## CrB-type zirconium monosilicide
r2SCAN results
shear modulus: 99 GPa
Young's modulus: 243 GPa

## Cu3SbS4 in P-43m
r2SCAN results
shear modulus: 27 GPa
Young's modulus: 73 GPa

## Zn7RhO16 in P-1
r2SCAN results
shear modulus: 68 GPa
Young's modulus: 178 GPa

## CdLiAsO4 in Pnma
r2SCAN+rVV10 results
shear modulus: 34 GPa
Young's modulus: 90 GPa

## ordered In2Te0.75Se4S0.25 in I4/m
r2SCAN+rVV10 results
shear modulus: 18 GPa
Young's modulus: 45 GPa

## VBi8Si7O28 in P1
r2SCAN results
shear modulus: 31 GPa
Young's modulus: 81 GPa

## Cs2GeTe3O12 in R-3m
r2SCAN results
shear modulus: 93 GPa
Young's modulus: 228 GPa

## VMn2O5 in C2/c
r2SCAN+rVV10 results
shear modulus: 54 GPa
Young's modulus: 140 GPa